Simulation summary

Task: estimate the r²SCAN result for vacancy-assisted diffusion of substitutional Zn on In sites in bixbyite In2O3 (path: the lowest for long-range travel, charge -4) (remark: the pair may not be bound; a rival form or path lies close; not checked against measurements).
Answer: lowest eigenvalue of the saddle-point elastic dipole tensor relative to the orientation-averaged ground state (positive for lattice expansion) -3.7 eV, ΔP2 (ΔP1 ≤ ΔP2 ≤ ΔP3), principal values of the saddle-point elastic dipole minus the orientation-averaged ground-state dipole, positive = expansive 1.8 eV and largest eigenvalue of ΔPij = Pij(saddle) − ⟨Pij(ground state)⟩ averaged over orientations (positive for lattice expansion) 11.7 eV

Task: estimate the HSE06 result for Ru migration by the interstitial mechanism in HfO2 (Pca21) (path: the lowest for long-range travel along one line, charge +1) (remark: a rival form or path lies close; the supercell may bias an open shell's anisotropy; not checked against measurements).
Answer: lowest eigenvalue of the saddle-point elastic dipole tensor relative to the orientation-averaged ground state (positive for lattice expansion) -7.4 eV, ΔP2 (ΔP1 ≤ ΔP2 ≤ ΔP3), principal values of the saddle-point elastic dipole minus the orientation-averaged ground-state dipole, positive = expansive 4.2 eV and largest eigenvalue of ΔPij = Pij(saddle) − ⟨Pij(ground state)⟩ averaged over orientations (positive for lattice expansion) 18.4 eV

Q: What does PBEsol give for Zn interstitial migration in zinc blende BN (path: the lowest for long-range travel, charge +2) (remark: a rival form or path lies close; not checked against measurements)?
A: The lowest eigenvalue of the saddle-point elastic dipole tensor relative to the orientation-averaged ground state (positive for lattice expansion) is -7.6 eV, the ΔP2 (ΔP1 ≤ ΔP2 ≤ ΔP3), principal values of the saddle-point elastic dipole minus the orientation-averaged ground-state dipole, positive = expansive is -0.7 eV and the largest eigenvalue of ΔPij = Pij(saddle) − ⟨Pij(ground state)⟩ averaged over orientations (positive for lattice expansion) is 19.7 eV.

Q: What does HSE06 give for Mo interstitial migration in 4H-CSi (path: the lowest for long-range travel within one plane, charge +1) (remark: a rival form or path lies close; the supercell may bias an open shell's anisotropy; not checked against measurements)?
A: The lowest eigenvalue of the saddle-point elastic dipole tensor relative to the orientation-averaged ground state (positive for lattice expansion) is -3.3 eV, the ΔP2 (ΔP1 ≤ ΔP2 ≤ ΔP3), principal values of the saddle-point elastic dipole minus the orientation-averaged ground-state dipole, positive = expansive is 8.0 eV and the largest eigenvalue of ΔPij = Pij(saddle) − ⟨Pij(ground state)⟩ averaged over orientations (positive for lattice expansion) is 16.4 eV.

Q: What does r²SCAN give for O interstitial migration in Au (Fm-3m) (path: the lowest for long-range travel) (remark: the same calculation in PBEsol missed its lab check)?
A: The lowest eigenvalue of the saddle-point elastic dipole tensor relative to the orientation-averaged ground state (positive for lattice expansion) is -1.3 eV, the ΔP2 (ΔP1 ≤ ΔP2 ≤ ΔP3), principal values of the saddle-point elastic dipole minus the orientation-averaged ground-state dipole, positive = expansive is 0.5 eV and the largest eigenvalue of ΔPij = Pij(saddle) − ⟨Pij(ground state)⟩ averaged over orientations (positive for lattice expansion) is 0.5 eV.

Q: What does PBEsol give for Na interstitial migration in diamond cubic Si (Fd-3m) (path: the lowest for long-range travel, charge +1) (remark: the same calculation in r2SCAN missed its lab check)?
A: The lowest eigenvalue of the saddle-point elastic dipole tensor relative to the orientation-averaged ground state (positive for lattice expansion) is -4.9 eV, the ΔP2 (ΔP1 ≤ ΔP2 ≤ ΔP3), principal values of the saddle-point elastic dipole minus the orientation-averaged ground-state dipole, positive = expansive is 5.3 eV and the largest eigenvalue of ΔPij = Pij(saddle) − ⟨Pij(ground state)⟩ averaged over orientations (positive for lattice expansion) is 5.3 eV.

Q: What does HSE06 give for As migration by the interstitial mechanism in β-Ga2O3 (C2/m) (path: the lowest for long-range travel along one line, charge +3) (remark: a rival form or path lies close; not checked against measurements)?
A: The lowest eigenvalue of the saddle-point elastic dipole tensor relative to the orientation-averaged ground state (positive for lattice expansion) is -17.1 eV, the ΔP2 (ΔP1 ≤ ΔP2 ≤ ΔP3), principal values of the saddle-point elastic dipole minus the orientation-averaged ground-state dipole, positive = expansive is -15.0 eV and the largest eigenvalue of ΔPij = Pij(saddle) − ⟨Pij(ground state)⟩ averaged over orientations (positive for lattice expansion) is 11.7 eV.

Q: What does r²SCAN give for F interstitial migration in cubic O3Sc2 (Ia-3) (path: the lowest for long-range travel, charge -1) (remark: not checked against measurements)?
A: The lowest eigenvalue of the saddle-point elastic dipole tensor relative to the orientation-averaged ground state (positive for lattice expansion) is -1.4 eV, the ΔP2 (ΔP1 ≤ ΔP2 ≤ ΔP3), principal values of the saddle-point elastic dipole minus the orientation-averaged ground-state dipole, positive = expansive is -0.5 eV and the largest eigenvalue of ΔPij = Pij(saddle) − ⟨Pij(ground state)⟩ averaged over orientations (positive for lattice expansion) is 6.1 eV.

Q: What does r²SCAN give for Li interstitial migration in rock salt MgO (path: the lowest for long-range travel, charge +1) (remark: not checked against measurements)?
A: The lowest eigenvalue of the saddle-point elastic dipole tensor relative to the orientation-averaged ground state (positive for lattice expansion) is -7.1 eV, the ΔP2 (ΔP1 ≤ ΔP2 ≤ ΔP3), principal values of the saddle-point elastic dipole minus the orientation-averaged ground-state dipole, positive = expansive is 6.8 eV and the largest eigenvalue of ΔPij = Pij(saddle) − ⟨Pij(ground state)⟩ averaged over orientations (positive for lattice expansion) is 11.8 eV.

Q: What does HSE06 give for H interstitial migration in A-La2O3 (path: the lowest for long-range travel within one plane, charge -1) (remark: not checked against measurements)?
A: The lowest eigenvalue of the saddle-point elastic dipole tensor relative to the orientation-averaged ground state (positive for lattice expansion) is -1.2 eV, the ΔP2 (ΔP1 ≤ ΔP2 ≤ ΔP3), principal values of the saddle-point elastic dipole minus the orientation-averaged ground-state dipole, positive = expansive is 9.1 eV and the largest eigenvalue of ΔPij = Pij(saddle) − ⟨Pij(ground state)⟩ averaged over orientations (positive for lattice expansion) is 11.7 eV.

Task: estimate the PBEsol result for vacancy-assisted diffusion of substitutional Ni on Mo sites in Mo (Im-3m) (path: the lowest for long-range travel) (remark: this method missed its lab check).
Answer: lowest eigenvalue of the saddle-point elastic dipole tensor relative to the orientation-averaged ground state (positive for lattice expansion) -4.5 eV, ΔP2 (ΔP1 ≤ ΔP2 ≤ ΔP3), principal values of the saddle-point elastic dipole minus the orientation-averaged ground-state dipole, positive = expansive 0.2 eV and largest eigenvalue of ΔPij = Pij(saddle) − ⟨Pij(ground state)⟩ averaged over orientations (positive for lattice expansion) 1.2 eV

Task: estimate the r²SCAN result for Pt interstitial migration in wurtzite AlN (P63mc) (path: the lowest for long-range travel within one plane, charge 0) (remark: not checked against measurements).
Answer: lowest eigenvalue of the saddle-point elastic dipole tensor relative to the orientation-averaged ground state (positive for lattice expansion) -1.4 eV, ΔP2 (ΔP1 ≤ ΔP2 ≤ ΔP3), principal values of the saddle-point elastic dipole minus the orientation-averaged ground-state dipole, positive = expansive 1.9 eV and largest eigenvalue of ΔPij = Pij(saddle) − ⟨Pij(ground state)⟩ averaged over orientations (positive for lattice expansion) 10.2 eV